Computed values

Experimentally, unstrained LaB6 (Pm-3m) has a Young's modulus of 488 GPa, a C11 of 474 GPa (single crystal, 200 K, ultrasonic), a C12 of 18 GPa (single crystal, 200 K, ultrasonic) and a C44 of 84 GPa (single crystal, 200 K, ultrasonic). DFT-PBE predicts that LaB6 (space group Pm-3m) (on the lattice of YB6) has a mean density of states in a window of roughly ±0.2 eV centred on EF of 0.116 states/eV per atom, an isotropic shear modulus μ (Hill approximation) of 141.6 GPa, a polycrystalline Young's modulus (Hill) of 344.7 GPa, an elastic stiffness constant C11 of 525.2 GPa, an elastic stiffness constant C12 of 41.72 GPa and an elastic stiffness constant C44 of 97.50 GPa.
DFT-PBEsol gives RuRhTi2 (space group P4/mmm) a mean density of states in a window of roughly ±0.2 eV centred on EF of 0.767 states/eV per atom and an average band velocity magnitude at EF of 3.877 10⁵ m/s.
DFT-r2SCAN predicts that HfNiGe2 (space group Pmc21) (+1.5% biaxial strain in the (001) plane) has a mean density of states in a window of roughly ±0.2 eV centred on EF of 0.517 states/eV per atom.
DFT-PBEsol gives BiSb (space group P4/mmm) a mean density of states in a window of roughly ±0.2 eV centred on EF of 0.535 states/eV per atom and an average band velocity magnitude at EF of 14.09 10⁵ m/s.
DFT-PBEsol gives MoP (molybdenum phosphide) (space group P-6m2) (at 2.5 GPa) a mean density of states in a window of roughly ±0.2 eV centred on EF of 0.376 states/eV per atom and an average band velocity magnitude at EF of 6.402 10⁵ m/s.
optB88-vdW predicts that Zr2FeCu3 (space group R-3m) (remark: doubtful) has a mean density of states in a window of roughly ±0.2 eV centred on EF of 0.928 states/eV per atom.
DFT-PBEsol gives CdSnP2 (cadmium tin phosphide) (space group R3m) (-2.4% uniaxial strain along [1-100], other dimensions held) a mean density of states in a window of roughly ±0.2 eV centred on EF of 0.130 states/eV per atom, an elastic strain energy of 4.532 meV/atom and a σ (uniaxial, tension positive) of -2.266 GPa.
RPBE gives MgCu3O4 (space group P3m1) a mean density of states in a window of roughly ±0.2 eV centred on EF of 0.919 states/eV per atom, a spin polarization near EF of -9.51 % and a maximum local spin moment of 0.174 Bohr magnetons.
DFT-PBE predicts that PdCuSn8 (space group C222) (+2.4% uniaxial strain along [100], other dimensions held) has a mean density of states in a window of roughly ±0.2 eV centred on EF of 0.428 states/eV per atom and a σ (uniaxial, tension positive) of 1.588 GPa.
DFT-r2SCAN gives LiCoGa2 (space group Fm-3m) a mean density of states in a window of roughly ±0.2 eV centred on EF of 0.510 states/eV per atom, an average band velocity magnitude at EF of 5.868 10⁵ m/s, an isotropic shear modulus μ (Hill approximation) of 59.47 GPa, a polycrystalline Young's modulus (Hill) of 153.6 GPa, an elastic stiffness constant C11 of 156.7 GPa and an elastic stiffness constant C12 of 105.4 GPa.
WC gives hexagonal dicobalt germanide a mean density of states in a window of roughly ±0.2 eV centred on EF of 1.107 states/eV per atom.
DFT (LDA) predicts that CuSbTe2 (space group P-4m2) has a mean density of states in a window of roughly ±0.2 eV centred on EF of 0.187 states/eV per atom.
DFT-r2SCAN gives L12 PtNi3 (space group Pm-3m) (at 8 GPa) a mean density of states in a window of roughly ±0.2 eV centred on EF of 1.150 states/eV per atom, a spin polarization near EF of -78.00 % and a maximum local spin moment of 0.863 Bohr magnetons.
DFT-PBEsol predicts that In2CTe (space group R3m) has a mean density of states in a window of roughly ±0.2 eV centred on EF of 0.017 states/eV per atom.
DFT-PBE gives a 2D sheet of Pt3CuSe4 a mean density of states in a window of roughly ±0.2 eV centred on EF of 0.568 states/eV per atom.
PBE+D3(BJ) predicts that Ag3In4Bi (space group Pm) has a mean density of states in a window of roughly ±0.2 eV centred on EF of 0.362 states/eV per atom.